When Y3Ga2SiGe in Cm is calculated with r2SCAN, the average Si-site bond length (9 nearest neighbors) is 2.965 Å.